Computed values

We ran r2SCAN on HSE06 geometries on Co at the Si position in sinoite (disilicon dinitride oxide) (charge -2, spin 3/2, about C1 symmetry, nucleus: Si with 1 O at 1.64 Å and 3 N at 1.64 to 1.74 Å, 2.98 Å from the atom with the most spin) and found that its spin density integrated over the atom's Voronoi cell is 0.007 electrons.